ordered Ta₀.₂Nb₀.₈As in C2/m was studied in r²SCAN, where its formation energy per atom equals -0.38 eV per atom. Within LAK, ordered Ge₀.₅Si₀.₅O₂ in P6̄m2 (remark: doubtful) is found to have a reciprocal of the direction-averaged inverse hole effective mass of 2.506 m_0.